r2SCAN+rVV10 run on manganese substituting for molybdenum next to one hydrogen adatom in free-standing monolayer 2H-MoTe2 (remark: the same atoms are lower as another defect; not checked against measurements) finished: formation energy when neutral (from α-Mn, H2 gas and bcc Mo) = 1.55 eV
HSE06 run on P substitutional at the Cl site of freestanding single-layer BiOCl (remark: the same atoms are lower as another defect; not checked against measurements) finished: formation energy when neutral (from black P and Cl2 gas) = 4.42 eV